DFT results

## initially bare Si(100), with buckled dimers (p(2×2)), after adsorbing 13.5 I per nm², reaction HI(g) → I(surface) + 1/2 H2(g), 1.18 nm² cell
r²SCAN+rVV10 results
remark: this method missed its lab check on metals; a rebuilt layer, which a real surface needn't reach
coverage-averaged reaction energy, 0 → this coverage: -1.01 eV